Computed values

When the (0001) surface of LiPaO3 (space group R-3) is calculated with r²SCAN+rVV10, the surface energy per unit area is 0.25 J m⁻².
When Tl₄In₂Cr₃HfTi₂Se₁₆ (space group C2) is calculated with r2SCAN meta-GGA, the bulk elastic modulus is 33 GPa.